{"formula": "amorphous organosilicate dielectric (SiCOH) averaging 0.33 methyl groups per silicon atom (simulated as Si30C10O55H30)", "case": "one HF molecule, at one cell's lowest site, centred 2.65 Å from the nearest atom of the undisturbed glass, closest contact H to O 1.70 Å", "xc": "r2SCAN on r2SCAN+rVV10 geometries", "remark": "not checked against measurements; the glass is a bond-switching model", "dissolution energy (referenced to the free gas, negative if favorable) [eV]": -0.45}
{"formula": "Ti2AlN", "sg": "No. 194", "case": "hydrogen trapped by the nitrogen vacancy, H next to 6 Ti, including the vacancy's formation, H taken from H2 gas, removed N referred to the pure element", "xc": "r²SCAN", "remark": "not checked against measurements", "dissolution energy neglecting zero-point vibrations [eV]": 4.08, "E_sol (with ZPE) [eV]": 4.11}
{"formula": "single Cu interstitial in densified amorphous SiO2", "case": "charge -1, Fermi level at mid-gap, mean over cells' lowest sites", "xc": "r2SCAN+rVV10 on r2SCAN geometries", "remark": "not checked against measurements; the glass is a bond-switching model", "solution energy with bulk copper as the reference state [eV]": 3.90, "solution energy with a gas-phase Cu atom as reference [eV]": -0.23}
{"formula": "hydrogen-free a-SiOC containing 9 at.% carbon (Si42C10O64 cell)", "case": "one CO2 molecule, at one cell's lowest site, centred 2.86 Å from the nearest atom of the undisturbed glass, closest contact C to O 2.86 Å", "xc": "r2SCAN on r2SCAN+rVV10 geometries", "remark": "not checked against measurements; the glass is a bond-switching model; for the intact gas, which may also react with the glass", "dissolution energy (referenced to the free gas, negative if favorable) [eV]": -0.23}
{"formula": "Ag_i in a-Si:H ([H] = 10 at.%)", "case": "charge +1, Fermi level at mid-gap, mean over cells' lowest sites", "xc": "r²SCAN", "remark": "not checked against measurements; a learned potential made the glass; the glass settled further in some cells", "solution energy with bulk silver as the reference state [eV]": 0.41, "solution energy with a gas-phase Ag atom as reference [eV]": -2.46}
{"formula": "Ni", "sg": "Fm-3m", "case": "H trapped at a vacancy, ferromagnetic, H next to 5 Ni, including the vacancy's formation, H taken from H2 gas", "xc": "RPBE", "remark": "not checked against measurements", "dissolution energy neglecting zero-point vibrations [eV]": 1.36, "E_sol (with ZPE) [eV]": 1.36}
{"formula": "TiAlN2", "sg": "No. 141", "case": "interstitial Ni (Ni_i), an ordered alloy", "xc": "RPBE on r2SCAN geometries", "remark": "not checked against measurements", "impurity formation energy of Ni with μ_Ni = E_bulk(Ni) [eV]": 5.79}
{"formula": "Ir", "sg": "No. 225", "case": "vacancy-trapped iodine, I next to 12 Ir, including the vacancy's formation, I taken from I2 gas", "xc": "r2SCAN+rVV10 on rescaled r2SCAN geometries", "remark": "not checked against measurements", "dissolution energy neglecting zero-point vibrations [eV]": 4.62, "solution energy including r2SCAN zero-point energy [eV]": 4.63}